First-principles data

compound, system, theory, remark, carbon-13 contact hyperfine coupling [MHz], axial component b of the carbon-13 hyperfine tensor (A∥ = a + 2b) [MHz]
4H-SiC, "B–N defect pair (BC–NC), 4H polytype, charge +1, spin 1/2, on the hexagonal site of C and the quasi-cubic site of C, about C1 symmetry, nucleus: C with 4 Si at 1.89 to 1.91 Å, 3.07 Å from the atom with the most spin", r²SCAN on HSE06 geometries, in a test radical the isotropic part was over 25% off the all-electron value, 22.1, 10.9